Computed values

Q: What does r2SCAN+rVV10 shifted to the HSE06 gap give for K₄IBr₂Cl (Imma)?
A: The refractive index at 589 nm (along a) is 1.66, the refractive index at 589 nm (along b) is 1.66 and the refractive index at 589 nm (along c) is 1.65.

Task: estimate the r2SCAN+rVV10 result for Ca4BiSbN (I4mm).
Answer: plasma frequency 2.47 eV, rms Fermi velocity 3.91 ×10⁵ m/s, resistivity times mean free path 33.3 ×10⁻¹⁶ Ω m², lowest plasma frequency 2.07 eV, highest plasma frequency 2.64 eV and resistivity times mean free path along best axis 29.1 ×10⁻¹⁶ Ω m²

Task: estimate the DFT-r2SCAN result for Fe₂Gd₅B₆ (R3̄m).
Answer: mean Bader charge (Gd) 0.86 e, mean Bader charge (Fe) -0.39 e and mean Bader charge (B) -0.59 e

Task: estimate the r2SCAN+rVV10 shifted to the HSE06 gap result for Ba₂LiGeH (P2₁/m).
Answer: refractive index at 589 nm (along b) 3.29, refractive index at 589 nm (at 22° from c) 3.38 and refractive index at 589 nm (at 43° from a) 3.93